Simulation summary

- rhombohedral bismuth, (10-11) facet, 11.3 Å film: BLYP work function Φ 4.1 eV [observed: Bi (R-3m): work function 4.4 eV (average over several experimental determinations)]